First-principles data

Compound & System & Functional & Remark & Activation energy for permeation, from the gas phase to the top of the easiest path through the glass [eV] & Diffusion activation energy ED (maximum along the most favourable pathway through the glass, measured from the most stable site) [eV] \\
\hline
densified amorphous SiO2 network & one He atom, at one cell's bottleneck, in a ring of 8 Si and 8 O atoms, centred 1.96 Å from the nearest atom of the undisturbed glass, closest contact He to O 2.23 Å & r2SCAN on r2SCAN+rVV10 geometries & not checked against measurements; the glass is a bond-switching model & 0.36 & 0.37 \\